First-principles data

β-Si3N4 [P63/m] (started as P63) was studied in PBE (remark: doubtful: it includes the strain energy of another functional's geometry), where its energy relative to the P63/m phase equals -0.01 meV atom⁻¹.